DFT results

* Li₆GeTe [I4₁/amd]: r²SCAN+rVV10 atomic volume 16.4 Å^3/atom
* Re2O7 [P21/m], (10-2) surface: r²SCAN E_surf 0.10 J/m^2
* uranyl selenate [P1̄]: r²SCAN+D4 formation energy from the elements -1.90 eV atom⁻¹ [expt.: UO2(SeO4) (phase not stated): formation enthalpy -1539.3 kJ/mol, or -1.9942 eV/atom (298.15 K)]
* Cd₃O₂S [Cc]: r²SCAN bulk modulus B0 88 GPa
* ThMgAl48Si10 [P4/m]: r²SCAN total magnetic moment per atom 0.00 μ_B/atom
* La2BeB7 [Pmc21], (120) surface: r²SCAN work function φ 3.03 eV
* ordered RbIrPtGe₀.₇₅Si₀.₂₅As [P4mm]: r²SCAN formation energy from the elements -0.52 eV atom⁻¹
* nickel(IV) oxide(1 0 0) slab [Fd3̄m], slab: large: learned potential, on a structure that it relaxed and DFT didn't OH adsorption energy E_ads by machine-learned force field (MLFF-optimised geometry, not re-optimised with DFT) 0.78 eV
* calcium titanosilicate [C2/c]: r²SCAN energy gain on self-trapping of an excess electron 0.58 eV, depth of the electron polaron state below the conduction band minimum 1.51 eV, Ti-centered electron polaron level depth 1.51 eV
* Al₂Cs₃H₃F₆ [R3̄c]: HSE06 computed smallest direct gap 6.65 eV
* Mo₆NbS₈ [P1̄]: r²SCAN density 5.46 g cm⁻³, energy relative to the most stable decomposition products 41 meV atom⁻¹, total density of states (TDOS) at EF 0.24 per eV per atom
* Sc₄La₄AsSe₁₀Br [P1]: r²SCAN density 5.33 g cm⁻³, energy relative to the most stable decomposition products 46 meV atom⁻¹, atomization energy per atom 5.16 eV atom⁻¹